formula, case, theory, remark, result
α-alumina, "Be(Al), net spin 2 μB at charge +1 and 1 μB at charge 0", DFT-r2SCAN, such values missed their lab check, "ħω_eff, charge state q = +1, along the +1/0 configuration coordinate 46 meV; Franck–Condon shift d_FC in charge state 0, from the geometry of charge state +1 0.80 eV; Huang-Rhys parameter for charge state 0, from the relaxed geometry of charge state +1 11; ħω_eff, charge state q = 0, along the +1/0 configuration coordinate 57 meV; 0 K emission peak width (FWHM) for capture of a CBM electron by the +1 charge state 0.58 eV"
a free-standing (100) film of 8 cation layers cut from tetragonal (P42/nmc) Hf0.5Zr0.5O2, "indexed on a 3.6 × 3.6 × 5.2 Å cell, Hf and Zr in alternate planes, with 1 NH3 taken up on each face per 37 Å² cell", r2SCAN+rVV10, not checked against measurements; it may have no barrier to the lower form; sensitive to the arrangement of H; only metastable; the k-mesh can miss a band edge, "χ (bulk CBM, two-surface average) 1.52 eV"
single adatom of Sn on a one-layer-thick WS2 sheet, -, r2SCAN+rVV10, -, "closest S separation at the diffusion saddle point (lowest-barrier hop) 2.98 Å; perpendicular height at the transition state for the most favourable hop, referenced to the clean surface's highest atom 2.53 Å; Bader charge at the saddle point of the lowest-barrier hop 0.27 e; abs(m_s) of the adatom from Hirshfeld partitioning, saddle point of the lowest-barrier hop 1.42 Bohr magnetons"
gallium solute at the Σ3[1-10](112) symmetrical tilt grain boundary in body-centered cubic molybdenum, one solute atom per 0.73 nm², DFT-r2SCAN, only its sign was checked against measurements, "Rice-Wang strengthening energy per solute atom (positive = strengthening, negative = embrittling), solute in its most stable site on either fracture surface -1.22 eV; solute-induced change in work of separation, with the solute at its most stable site on either fracture surface -0.27 J m⁻²"